Computed values

Formula & Symmetry & Theory & Result \\
\hline
orthorhombic strontium plumbate & - & r²SCAN & a-axis electron effective mass 0.48 mₑ; electron effective mass along the b axis 0.61 mₑ; electron effective mass along c 0.77 mₑ \\
RuAl3 & P4_2/mnm & r²SCAN & electron effective mass in the ab plane 1.1 mₑ; electron effective mass along c 0.50 mₑ \\
C7H4N2O2 & P212121 & r²SCAN+rVV10 & a-axis electron effective mass 1.8 mₑ; electron effective mass along the b axis 3.7 mₑ \\
KMgP3O9 & R3 & r²SCAN & electron effective mass in the ab plane 0.58 mₑ; electron effective mass along c 0.54 mₑ \\
NiCoCm2O6 & R-3 & r²SCAN+U & electron effective mass in the ab plane 1.5 mₑ; electron effective mass along c 0.96 mₑ \\
CaLa9Cr5Ti5O30 & P1 & r²SCAN+U & electron effective mass along a direction 8° from [100] 12 mₑ; electron effective mass at 8° from the b axis 22 mₑ \\
RbK2NaBr4 & Cmcm & r²SCAN+rVV10 & a-axis electron effective mass 0.39 mₑ; electron effective mass along the b axis 0.40 mₑ; electron effective mass along c 0.40 mₑ \\
PaSe2BrCl & P-1 & r²SCAN+rVV10 & effective mass of electrons at an angle of 12° to [110] 1.7 mₑ; effective mass of electrons at an angle of 9° to [1−10] 2.2 mₑ \\